DFT results

We ran DFT-r2SCAN on Y2Fe3Si4 (Ibam) and found that its volume is 16.2 Å³/atom.
When trigonal LiCo2Rh (#156) is calculated with DFT-r2SCAN, the volume is 12.3 Å³/atom.
We ran r²SCAN+rVV10 on tetragonal LiHg2InS4 (#82) and found that its shear modulus is 16 GPa and its Young's modulus is 42 GPa.
We ran r²SCAN+rVV10 on orthorhombic CoTiW2S6 (#63) and found that its largest atomic moment is 1.92 μB, its magnetisation is 0.00 T, its size of the spin polarisation at Fermi level is 0.00 % and its lead of parallel spins over the best other order is -89 meV per magnetic atom.
We ran DFT-r2SCAN on tetragonal Ca2YP (#139) and found that its density is 2.94 g/cm³, its energy above competing phases is 208 meV/atom, its cohesive energy is 3.65 eV/atom and its states at Fermi level is 0.35 per eV per atom.
We ran r²SCAN+rVV10 on monoclinic PmP2O6Br (#4) and found that its density is 3.51 g/cm³ and its energy above competing phases is 59 meV/atom.
When monoclinic Ga2NbO5 (#9) is calculated with DFT-HSE06, the formation energy is -2.21 eV/atom.
When orthorhombic LiMgTi4V2N8 (#21) is calculated with DFT-r2SCAN, the formation energy is -1.56 eV/atom.
We ran DFT-HSE06 on orthorhombic ZnBeSiO4 (#24) and found that its formation energy is -2.46 eV/atom.
When Zr4C3 (C2/m) is calculated with DFT-r2SCAN, the formation energy is -0.93 eV/atom.
When the (0001) surface of trigonal NaFeAlH6 (#149) (NM calculation) is calculated with DFT-r2SCAN, the ionization potential is 2.47 eV.
When rhombohedral BiAsTeSe2 (#160) is calculated with a photovoltaic cell's simulation (drift-diffusion, with HSE06's gap and AMSET on r²SCAN's bands), the cell efficiency in sunlight is 0 %.
We ran DFT-r2SCAN on orthorhombic FeCoAl3 (#65) and found that its formation energy is -0.35 eV/atom.
When rhombohedral Co12Rh13H7 (#166) is calculated with DFT-r2SCAN, the largest atomic moment is 2.05 μB, the magnetisation is 1.14 T, the size of the spin polarisation at Fermi level is 58 % and the lead of parallel spins over the best other order is 109 meV per magnetic atom.
We ran SCAN on monoclinic Na3MoN3 (#7) and found that its calculated least direct gap is 2.54 eV.
We ran DFT-r2SCAN on triclinic Ba2SnMo2N4 (#1) and found that its magnetic moment is 0.00 μB/atom.
When monoclinic Rh3WO8 (#3) is calculated with DFT-PBEsol, the bulk modulus is 241 GPa.
We ran DFT-r2SCAN on rhombohedral Cd2NiO2(OH)2 (#166) and found that its density is 6.32 g/cm³, its energy above competing phases is 82 meV/atom and its cohesive energy is 3.64 eV/atom.
When orthorhombic TaSe (#62) is calculated with r²SCAN+rVV10, the formation energy is -0.55 eV/atom.
When Cu2NiF8 (Pbcn) is calculated with r²SCAN+U, the formation energy is -1.82 eV/atom.
When orthorhombic TaMoSe4 (#59) is calculated with r²SCAN+rVV10, the formation energy is -0.84 eV/atom.
When orthorhombic MnFeB4 (#65) is calculated with DFT-r2SCAN, the magnetic moment is 0.00 μB/atom.
When La4Ti2O9 (P2/c) is calculated with r²SCAN+U, the lead of the best altermagnetic order over the best other is -6.2 meV per magnetic atom.
We ran DFT-r2SCAN on rhombohedral Fe6Be6Al (#166) and found that its bulk modulus is 146 GPa.
When CoNi6Ga (P-6m2) is calculated with DFT-PBEsol, the bulk modulus is 220 GPa.
We ran DFT-r2SCAN on magnesium scandium sulfide thiospinel and found that its formation energy is -2.06 eV/atom.
When orthorhombic NdPd3H4 (#35) is calculated with r²SCAN+rVV10, the density is 9.00 g/cm³, the energy above competing phases is 10 meV/atom and the states at Fermi level is 0.02 per eV per atom.
When monoclinic Ni3VO5 (#12) is calculated with r²SCAN+U, the volume is 9.9 Å³/atom.
We ran r²SCAN+U on tetragonal Cu2MoO5 (#88) and found that its magnetic moment is 0.00 μB/atom.
We ran r²SCAN+rVV10 on IrMoO5 (Cc) (remark: the magnetic order is undecided) and found that its largest atomic moment is 0.08 μB, its magnetisation is 0.01 T, its size of the spin polarisation at Fermi level is 2 % and its lead of parallel spins over the best other order is 0.0 meV per magnetic atom.
We ran r²SCAN+rVV10 on orthorhombic CuNi4Se5 (#51) and found that its density is 6.93 g/cm³, its energy above competing phases is 42 meV/atom, its cohesive energy is 4.02 eV/atom and its states at Fermi level is 0.35 per eV per atom.
We ran DFT-r2SCAN on rhombohedral NaRh2NbO6 (#148) and found that its volume is 11.9 Å³/atom.